substitutional Al on a Ti site at the C54 TiSi₂(001)/N-terminated wurtzite AlN(000-1) coincidence interface, preferred site, 1 solute/0.79 nm², 4:9 surface cells, twisted by 0.1°, AlN strained by 2.5% and 1.9% in plane, shortest axis a and longest c by r²SCAN (remark: an idealized interface, with no sites tried inside the AlN) → minimum Al-N distance from the solute 1.93 angstrom, minimum Al-Si distance from the solute 2.49 angstrom, Q_Bader(Al solute) 1.89 e, Voronoi atomic volume of segregated Al 14.7 Å3